Simulation summary

Calculations on C_P substitutional defect at a 30° Shockley partial with P core in cubic gallium phosphide (F-43m) (Burgers vector 1/6⟨112⟩, line along ⟨110⟩, glide plane (111), core structure: glide set, with its core atoms paired along the line, one defect per 15.4 Å of line) with DFT-r2SCAN yield a C nearest-neighbour distance at the dislocation core (q = -1) of 1.99 Å, a Löwdin charge on C at the dislocation core in charge state -1 of -0.78 e, a distance from the dislocation core center to the most stable site, q = -1 of 4.0 Å and an excess Voronoi cell volume in the defect-free core at its preferred segregation site (charge state -1) of -5.2 %.